Simulation summary

Ag<sub>3</sub>GeS<sub>4</sub> (space group I-42m, #121), neutral Ge-site vacancy, supercell size: 32 atoms, reference: pure elements by DFT-LDA => defect formation enthalpy ΔH<sub>f</sub> 3.85 eV
YRhZn (space group P-62m, #189) by HSE06 hybrid DFT => DOS within ~0.2 eV of E<sub>F</sub> 0.409 states/eV per atom
RbKNaSb (10-10) (space group P-3m1, #164), 4.9 Å thin film by r2SCAN meta-GGA => mean nearest-neighbour (NN) spacing 3.154 angstrom, film thickness measured between the outermost atomic centers 4.151 angstrom, smallest interatomic separation 2.835 angstrom
Sr2N2Cl (space group C2/c) by r2SCAN+SOC => DOS within ~0.2 eV of E<sub>F</sub> 0.401 states/eV per atom